Computed values

HSE06+D3 run on Hg2Br3I (Cm), at 2 GPa finished: lowest zone-center optical phonon frequency (negative if imaginary) = 14.25 cm-1